Computed values

cubic V$_{6}$GaSi (#200), (100) facet, V$_{2}$Ga termination above V by r²SCAN → work function φ 4.59 eV
Sm-123 (samarium barium copper oxide), (001) face, top layer Ba, then O by r²SCAN → work function φ 1.98 eV
rhombohedral Ni$_{3}$S$_{2}$, (11$\bar{2}$0) facet, Ni termination above 2 Ni by r²SCAN → work function φ 4.45 eV
cubic Tb$_{4}$Bi$_{3}$ (#220), (211) facet, half a plane of Tb termination above Tb and Bi by r²SCAN+rVV10 → work function φ 2.93 eV